3R-tungsten disulphide (R3m, rhombohedral), pressure: 0.5 GPa by GFN1-xTB (tight binding) -> calculated band gap 1.8 eV [measured: WS2 (3R, R3m) at ambient pressure: optical gap 2.07 eV]